First-principles data

Crystal & Space group & Case & Theory & Result \\
\hline
Bi2NiSiS6 & P21/c & - & r²SCAN+rVV10 & volume 23.2 Å³ per atom \\
orthorhombic HfSi$_{3}$ & #63 & - & r2SCAN meta-GGA & volume 17.1 Å³ per atom \\
CrFe2P3 & Pnma & (010) surface & r2SCAN meta-GGA & work function 5.32 eV \\
monoclinic CuPt$_{4}$Sb$_{3}$ & #5 & - & r²SCAN+rVV10 & formation energy -0.28 eV per atom \\
orthorhombic IrBa$_{2}$O$_{3}$N & #71 & - & r2SCAN meta-GGA & density 8.19 g/cm³; energy above competing phases 138 meV/atom; cohesive energy 5.24 eV/atom; states at Fermi level 0.20 per eV per atom \\
Sr2YSbO6 & P21/c & - & diffusion Monte Carlo on cohesion (with LDA's fixed nodes, against r²SCAN) & correction by diffusion Monte Carlo to the cohesive energy 0.10 eV per atom \\
(H3O)Fe2O(AsF6)4F & Pmn21 & - & the RPA on the spins' coupling (on r²SCAN+U's orbitals) & lead of parallel spins by the RPA -204 meV per magnetic atom \\
triclinic NiTeSe$_{5}$ & #1 & - & r²SCAN+rVV10 & volume 24.5 Å³ per atom \\